Simulation summary

At the r²SCAN level, Ni5AlAs [P4/mmm] shows a reflectance at 589 nm of 65.42 %, a refractive index at 589 nm of 2.383, an extinction coefficient at 589 nm of 4.015, a refractive index at 193 nm of 1.726 and an extinction coefficient at 193 nm of 2.005.